DFT results

## NiIrCuGa (Pmmm, orthorhombic)
DFT-r2SCAN results
electrons per atom (filled shells, Ni 3d): 8.9
band centre from the Fermi level (filled shells, Ni 3d): -1.45 eV
electrons per atom (filled shells, Ir 5d): 8.2
band centre from the Fermi level (filled shells, Ir 5d): -2.88 eV
electrons per atom (filled shells, Cu 3d): 9.7
band centre from the Fermi level (filled shells, Cu 3d): -3.02 eV